DFT results

Crystal; Symmetry; Functional; Remark; Result
barium rhodium titanium oxide (Ba₂RhTiO₆); Fm3̄m; r²SCAN; -; "real permittivity ε′ at 633 nm 7.4; imaginary part of the dielectric function at 633 nm 2.4"
intermetallic Ca₂InGa₂; Cmmm; r²SCAN; metallic, and in good metals electrons carry most of the heat; "B/G 1.50; speed of sound (longitudinal) 4.15 km s⁻¹; transverse elastic wave velocity vt 2.47 km s⁻¹; average sound velocity 2.73 km s⁻¹; Debye temperature θD 280 K; minimum lattice contribution to the thermal conductivity 0.60 W/(m·K)"